Computed values

When the etch step (*Si)2SiF2 + F(g) → (*Si)SiF3 + *Si• (F• breaking the Si-Si back bond; once the site has reacted with 1 HF) on Si(111) with one H bonded to every outermost Si atom (periodic surface cell, 1.15 nm² in area) is calculated with r2SCAN+rVV10 (remark: the path was followed in a higher electronic state), the d(Si–F) of the new bond in the product is 1.59 Å. We ran r2SCAN+rVV10 on the etch step (*N)2(*NH)Si(NH2) + HF(g) + H2O(g) → (*N)2SiF(NH2)···*NH2 + H2O(g) (HF adding across the Si-N back bond (to *NH), with H2O as the proton's relay) on NH₂/NH-terminated β-Si₃N₄(0001) (6.0 and 6.0 nm⁻², respectively) (periodic surface cell, 1.50 nm² in area) and found that its d(Si–F) of the new bond in the product is 1.83 Å and its d(N–H) of the new bond in the product is 1.06 Å. We ran r2SCAN+rVV10 on the etch step (*O)2Si(CH3)2 + HF(g) + NH3(g) → (*O)SiF(CH3)2 + *OH + NH3(g) (HF breaking the Si-O back bond, with NH3 as the proton's relay) on amorphous SiO₂ functionalized with Si-CH₃ at 4.1 groups per nm² (Si site with initial bond lengths Si-O 1.64, 1.65 Å and Si-C 1.84, 1.85 Å, breaking the 1.64 Å bond, 1.45 nm² cell) (remark: may include the release of crowding strain; one patch of a glass that a learned potential made; one site of one small amorphous model) and found that its newly formed Si–F bond distance in the product state is 1.62 Å and its newly formed O–H bond distance in the product state is 0.97 Å.